Simulation summary

Calculations on MnNa2O6Si2 (space group Pnnm) with r2SCAN+U shifted to the HSE06 gap yield an optical absorption edge at 1 μm⁻¹ (direct transitions only) of 5.07 eV, a computed absorption edge offset above E_g of 1.41 eV, an optical absorption edge at 10 μm⁻¹ (direct transitions only) of 6.93 eV, a direct absorption coefficient at 589 nm of 0.00 per μm and a limiting efficiency of a 0.5-micrometre-thick solar cell based on the direct absorption spectrum of 0.0 %.
Calculations on CsF6InNi (space group Imma) with r2SCAN+U shifted to the HSE06 gap yield an optical absorption edge at 1 μm⁻¹ (direct transitions only) of 5.73 eV, a computed absorption edge offset above E_g of 0.90 eV, an optical absorption edge at 10 μm⁻¹ (direct transitions only) of 7.55 eV, a direct absorption coefficient at 589 nm of 0.00 per μm and a limiting efficiency of a 0.5-micrometre-thick solar cell based on the direct absorption spectrum of 0.0 %.
Calculations on C12H14Cl2I4N2Pb (space group P2_1/c) with r2SCAN+rVV10 shifted to the HSE06 gap yield an optical absorption edge at 1 μm⁻¹ (direct transitions only) of 2.86 eV, a computed absorption edge offset above E_g of 0.00 eV, an optical absorption edge at 10 μm⁻¹ (direct transitions only) of 3.63 eV, a direct absorption coefficient at 589 nm of 0.00 per μm and a limiting efficiency of a 0.5-micrometre-thick solar cell based on the direct absorption spectrum of 5.8 %.
With r2SCAN+U shifted to the HSE06 gap, we obtain for Be2F8MoTl (space group R-3) an optical absorption edge at 1 μm⁻¹ (direct transitions only) of 5.43 eV, a computed absorption edge offset above E_g of 0.82 eV, an optical absorption edge at 10 μm⁻¹ (direct transitions only) of 6.43 eV, a direct absorption coefficient at 589 nm of 0.00 per μm and a limiting efficiency of a 0.5-micrometre-thick solar cell based on the direct absorption spectrum of 0.0 %.